Simulation summary

| Formula | Symmetry | Method | Volume [Å³/atom] |
|---|---|---|---|
| Li6MgPb2 | P3m1 | DFT-r2SCAN | 19 |